Simulation summary

1. YbAgO2 (space group R-3m), at 300 K: r²SCAN intragranular κ_lat along the a axis (grain size 100 nm) 7.7 W/m·K, phonon thermal conductivity in the b direction inside one 100 nm grain 7.7 W/m·K, lattice thermal conductivity κL of an individual 100 nm crystallite along the c axis 9.2 W/m·K
2. Ag2GaAlS4 (space group #82), at T = 300 K: r²SCAN phonon frequency below which 50% of the heat is carried 33 cm-1, phonon frequency below which 90% of the heat is carried 121 cm-1
3. 2H-AgGaO2 (space group P63/mmc), holes: HSE06 + SOC maximum power factor per unit relaxation time (PF/τ) at 300 K 48 ×10¹⁰ W/(m K² s), maximum power factor per unit relaxation time (PF/τ) at 600 K 89 ×10¹⁰ W/(m K² s), maximum power factor per unit relaxation time (PF/τ) at 900 K 110 ×10¹⁰ W/(m K² s)
4. ScGaO3 (space group #15): r²SCAN root-mean-square displacement of oxygen atoms along a at 298 K 0.079 angstrom, root mean square displacement (RMSD) of O along the crystallographic b axis at 298 K 0.077 angstrom, rms thermal displacement of O atoms parallel to c at 298 K 0.072 angstrom
5. K3ScP2 (space group #72), at T = 600 K: r²SCAN+rVV10 a-axis phonon thermal conductivity κph 0.63 W/m·K, b-direction phonon thermal conductivity kph 0.70 W/m·K, phonon thermal conductivity parallel to c 1.0 W/m·K
6. SmNiSi2 (space group Cmcm): r²SCAN energy below which phonons contribute half of the electrical resistivity at 77 K 15 meV
7. calcite lutetium borate (space group #167), at T = 600 K: r²SCAN force from third-order IFCs as % of that from second-order IFCs at classical thermal displacements 20, four-phonon percentage of the total scattering rate of heat-carrying phonons 10, percentage of lattice thermal conductivity from wave-like tunnelling 8
8. CdInSbSe (space group R3m), at 600 K: r²SCAN+rVV10 phonon frequency at 50% of cumulative κ_lat (grain size 100 nm) 36 cm-1, phonon frequency at 90% of cumulative κ_lat (grain size 100 nm) 76 cm-1
9. orthorhombic silicon diselenide (space group #72): r²SCAN and r²SCAN+rVV10 ion-clamped dielectric constant 4.82, ε_ion 1.23, refractive index 2.20, optical anisotropy Δn 0.457, reflectance in the transparent region below the gap 0.140, electronic polarizability volume 11.2 Å³ per formula unit
10. Ti2Ru3As2 (space group #160), positive charge carriers (holes): r²SCAN + SOC (remark: The undoped crystal's own electrons and holes change the coefficient by 10 μV/K or more up to 10¹⁸ per cm³ at 600 K and up to 10¹⁹ at 900 K, and the second set's often at heavier doping and lower temperature too. Those values hang on the gap, and on giving electrons and holes the same relaxation time. r2SCAN usually makes a gap too narrow. HSE06 gives these bands a gap of 0.86 eV) 300 K Seebeck coefficient when doped to 1e+18 carriers per cubic centimeter 431 μV K⁻¹, 300 K Seebeck coefficient when doped to 1e+19 carriers per cubic centimeter 247 μV K⁻¹, 300 K Seebeck coefficient when doped to 1e+20 carriers per cubic centimeter 114 μV K⁻¹, 300 K Seebeck coefficient when doped to 1e+21 carriers per cubic centimeter 41 μV K⁻¹
11. Pd5Al3 (space group #55): r²SCAN root-mean-square displacement of palladium atoms along a at 298 K 0.081 angstrom, root mean square displacement (RMSD) of Pd along the crystallographic b axis at 298 K 0.082 angstrom, rms thermal displacement of Pd atoms parallel to c at 298 K 0.077 angstrom, root-mean-square displacement of aluminum atoms along a at 298 K 0.091 angstrom, root mean square displacement (RMSD) of Al along the crystallographic b axis at 298 K 0.084 angstrom, rms thermal displacement of Al atoms parallel to c at 298 K 0.080 angstrom
12. MgHg4Te5 (space group I-4m2), holes: r²SCAN + SOC (remark: The undoped crystal's own electrons and holes change the coefficient by 10 μV/K or more up to 10¹⁹ per cm³ at 300 K, up to 10¹⁹ at 600 K and up to 10²⁰ at 900 K, and the second set's often at heavier doping and lower temperature too. Those values, of which some even have their sign reversed, hang on the gap, and on giving electrons and holes the same relaxation time. r2SCAN usually makes a gap too narrow. HSE06 gives these bands a gap of 0.22 eV) peak relaxation-time-normalized power factor at 600 K with S at least 100 μV K⁻¹ in absolute value 9.9 ×10¹⁰ W/(m K² s)